Simulation summary

| formula | space group | case | functional | remark | result | expt. |
|---|---|---|---|---|---|---|
| Ba2 Mn1 Se6 Ti1 | P-3m1 | +2.25% (0001) biaxial strain, out-of-plane dimension fixed | SevenNet-l3i5 (machine-learned potential) | not the ground state | energy relative to the unstrained cell 6.382 meV/atom; mean in-plane stress, positive in tension 1.623 GPa | - |
| Zr6AuSn | Pm-3 | - | GGA-PBEsol | - | Poisson's ratio (Hill average) 0.272; longitudinal speed of sound in a polycrystal 4.900 km/s; transverse speed of sound in a polycrystal 2.740 km/s; elastic Debye temperature 330.3 K | - |
| Hg3 Mg2 Se3 Te3 Zn1 | Cm | - | HSE06 | - | lowest optical phonon at the zone centre (negative if imaginary) 29.30 cm⁻¹ | - |
| Cu1 Ga3 Sr1 | I4mm | - | GGA-PBEsol | - | density of states within about 0.2 eV of the Fermi level 0.345 states/eV per atom; shear modulus (Hill average) 36.46 GPa; Young's modulus (Hill average) 92.38 GPa; elastic constant C11 117.2 GPa; elastic constant C12 17.37 GPa; elastic constant C13 56.15 GPa | - |
| cuprite (Cu2O) | - | - | RS-DDH | - | calculated smallest direct gap 1.583 eV | band gap 2.1 eV (direct) |
| Br2 Cd1 Cl2 Rb2 | I4/mmm | - | r2SCAN+D3(BJ)-ATM | - | volume 32.8 Å³ per atom | - |
| Zn3Al | Cmmm | - | GGA-PBEsol | - | lowest optical phonon at the zone centre (negative if imaginary) 85.94 cm⁻¹; electron-phonon coupling constant λ 0.486; electrons' mean free path at 300 K 13.90 nm | - |
| L21 NbRu2Al | - | +1.5% uniaxial deformation along [111], cell otherwise fixed | r2SCAN+rVV10 | - | density of states within about 0.2 eV of the Fermi level 0.043 states/eV per atom; energy relative to the unstrained cell 3.873 meV/atom; uniaxial stress, positive in tension 6.076 GPa | - |
| Al3 Ga1 N2 P2 | Pm | under uniaxial strain of +1.5% in the [001] direction | LDA | - | volume 14.7 Å³ per atom | - |
| Bi2 Ga1 S6 Sc1 | Pm | - | HSE06 | - | energy of formation -0.84 eV per atom | - |
| SrMgSeTe | R3m | - | M08-SO | - | calculated smallest direct gap 4.358 eV | - |
| Al1 Hf2 Si2 | Immm | (010) plane strained biaxially by +1.6% | GGA-PBEsol | - | calculated band gap 0.00 eV | - |
| Gd3 O1 Sc1 | Pm-3m | at a pressure of 1.5 GPa | GGA-PBEsol | not the ground state | net moment 4.30 μB per atom | - |
| As5 B1 Ga2 In2 | I-4m2 | under uniaxial strain of +4.5% in the [110] direction | r²SCAN | - | energy relative to the unstrained cell 11.18 meV/atom; uniaxial stress, positive in tension 3.592 GPa | - |
| Re1 S1 Te1 | F-43m | - | TM | - | calculated band gap 0.20 eV | - |
| F1 I1 O2 | Cc | (010) plane strained biaxially by +1% | rVV10 | - | energy relative to the unstrained cell 0.459 meV/atom; mean in-plane stress, positive in tension 0.452 GPa | - |
| alpha-Sr2VO4 | I4/mmm | (100) plane strained biaxially by +2.4% | r²SCAN | - | density of states within about 0.2 eV of the Fermi level 0.280 states/eV per atom; spin polarisation near the Fermi level 98.56 %; largest spin moment on one atom 0.858 μB; energy relative to the unstrained cell 12.44 meV/atom; mean in-plane stress, positive in tension 6.067 GPa | - |
| B5AlAs2Sb4 | P3m1 | - | MACE-MPA-0 (machine-learned potential) | - | energy of formation 0.28 eV per atom | - |
| Al1 Ni1 Ru1 Zr1 | F-43m | - | HSE06 | - | energy of formation -0.71 eV per atom | - |
| Al5 As1 P2 Sb2 | I-4m2 | - | GGA-PBEsol | - | calculated smallest direct gap 0.722 eV | - |
| Mg2 S3 Se1 Si1 | P1 | - | HSE06 | doubtful | hole mass (harmonic mean over directions) 1.276 m_e | - |
| As3 Ga6 P2 Sb1 | Pmm2 | - | HSE06 | - | calculated smallest direct gap 1.185 eV | - |
| Cd1 Li1 Na1 O2 | C2/m | - | HSE06 | - | calculated smallest direct gap 2.450 eV | - |
| Ir1 Na1 S2 | P-3m1 | - | GGA-PBEsol | - | volume 17.8 Å³ per atom | - |